Ca(OH)2 in Pmn21 | r2SCAN+rVV10 | crystal density: 2.42 g/cm3 | crystal binding energy relative to isolated atoms: 4.54 eV per atom; vs measured: Ca(OH)2 (P-3m1): cohesive energy 2097.9 kJ/mol (298 K, enthalpy of atomisation at 298.15 K); Ca(OH)2 (portlandite, P-3m1): density 2.23 g/cm³ (given as specific gravity)
orthorhombic NaLiCoN in #47 | r²SCAN | crystal density: 2.48 g/cm3 | decomposition energy ΔE$_d$ (compound minus competing phases): 3 meV per atom | crystal binding energy relative to isolated atoms: 3.28 eV per atom
tetragonal TiOF in #123, double counting: following, kelvin: 600 | PBEsol+DMFT at 600 K, paramagnetic | band gap of the paramagnetic state from DMFT: 0.0 eV | mass renormalisation factor within DMFT: 1.6 | γ per formula unit (DMFT): 6.6 mJ/(mol K²) | largest PM-state long-lived site magnetic moment along one axis calculated with DMFT: 0.3 μ_B | largest DMFT instantaneous on-site magnetic moment (z component): 1.30 μ_B
monoclinic CaZn$_2$F$_6$ in #12 | r²SCAN | atomic volume: 13.5 Å3/atom
trigonal Mg$_2$ZnAs$_2$ in #156 | HSE06 | total magnetic moment per atom: 0.00 μ_B/atom
trigonal V$_3$CrAl$_2$C$_2$ in #156 | r²SCAN | formation energy: -0.47 eV per atom
monoclinic KCr$_5$Se$_8$ in #10 | r²SCAN | formation energy: -0.93 eV per atom
monoclinic NaLi$_2$ScBr$_6$ in #5 | DD-r2SCANH with spin-orbit coupling | offset of the lowest direct gap above the band gap computed with DD-r²SCANH: 0.16 eV
orthorhombic RbBr·H$_2$O in #51 | r2SCAN+D3 | crystal density: 2.69 g/cm3 | decomposition energy ΔE$_d$ (compound minus competing phases): 31 meV per atom
spinel MgCr$_2$O$_4$ | r²SCAN | total magnetic moment per atom: 0.00 μ_B/atom
cubic AlP | r2SCANh | calculated smallest valence-to-conduction band separation at the same k-point: 4.44 eV | crystal density: 2.35 g/cm3; vs measured: smallest direct gap 3.56 eV (300 K), density 2.4 g/cm³ (cubic, 300 K)
Rb2SiF6 in Fm-3m | r²SCAN | total magnetic moment per atom: 0.00 μ_B/atom
orthorhombic Na$_2$CuSb in #63 | HSE06 | total magnetic moment per atom: 0.00 μ_B/atom
trigonal NaGd$_2$IrS$_2$ in #164 | r²SCAN | formation energy: -1.51 eV per atom
Li2NiOsO6 in R3 | r2SCAN+rVV10 | largest local moment: 1.42 μ_B | saturation magnetic polarisation J$_s$: 0.00 T | lowest energy among non-FM spin configurations, referenced to FM: -56 meV per magnetic atom
orthorhombic Zn$_2$SiS$_4$ in #31 | r2SCANh | calculated band gap: 4.25 eV